Simulation summary

At the LAK on r2SCAN geometries level, an O atom (neighbours Ga at 1.83 Å (which has 4 O), Ga at 1.88 Å (4 O), Zn at 2.07 Å (5 O); 3.77 Å from the defect) at an O vacancy (charge 0; the missing O was bonded to 1 In, 2 Ga and 1 Zn; nearest metals Zn at 1.5 Å, Ga at 1.7 Å, Ga at 2.3 Å, In at 2.4 Å and Ga at 3.7 Å) in amorphous InGaZnO4 of low density (5.53 g/cm³) (remark: such values missed their lab check; a learned potential made the glass) shows a NQCC C_Q for ¹⁷O of 4.71 MHz and an EFG tensor asymmetry of 0.84.